O2* → 2 O* on acac-precovered Ir(111) (3.1 acac/nm²), 1.61 nm² cell, acac: acetylacetonate | harmonic transition-state theory on rev-vdW-DF2 (remark: this method missed its lab check on clean surfaces' barriers; the layer has a lower arrangement that the search missed; the barrier may be far too high, as the path may not begin at the reactant's lowest pose; counts from the reactant's rearranged layer; the top may be too high, as its layer is in a higher form than the reactant's; the search may have missed a lower arrangement of the layer; any barrier to entering the layer is left out) | log10 of the reaction probability per collision from the gas (300 °C, if the layer doesn't block it) 0.0
the reaction NH3* → NH2* + H* on Ru(0001) precovered with 1.3 (Cp) per nm², 1.59 nm² cell | harmonic transition-state theory on rev-vdW-DF2 (remark: this method missed its lab check on clean surfaces' barriers; any barrier to entering the layer is left out) | log10 of the reaction probability per collision from the gas (300 °C, if the layer doesn't block it) -2.8
the reaction Si2H6* → 2 SiH3* on Mo(110) precovered with 4.5 N(CH3)2 per nm², 1.12 nm² cell | harmonic transition-state theory on optB88-vdW//rev-vdW-DF2 (remark: the same calculation in rev-vdW-DF2 missed its lab check on clean surfaces' barriers; only an estimate, as no saddle converged) | log10 of the reaction probability per collision from the gas (300 °C, if the layer doesn't block it) -10.6
the reaction Rh(CH2CHCH2)3* → Rh(CH2CHCH2)2(CH2CHCH)* + H* on Rh(111) precovered with 5.7 NH per nm², 1.57 nm² cell | harmonic transition-state theory on optB88-vdW//rev-vdW-DF2 (remark: the same calculation in rev-vdW-DF2 missed its lab check on clean surfaces' barriers; the barrier may be too low, as DFT didn't follow the whole path; any barrier to entering the layer is left out; DFT didn't follow the whole path; may be too fast, as any rise to the separated fragments isn't counted) | log10 of the reaction probability per collision from the gas (300 °C, if the layer doesn't block it) -5.6
reaction Cu(dmap)2* → Cu(CH3N(CH3)CH2C(CH3)O)(dmap)* + H* on Al-terminated θ-CuAl2(001) precovered with 15.9 Al per nm², 1.83 nm² cell, dmap: 1-dimethylamino-2-propoxide | harmonic transition-state theory on RPBE//rev-vdW-DF2 (remark: may be too fast, as any rise to the separated fragments isn't counted) | log10 of the reaction probability per collision from the gas (300 °C) 0.0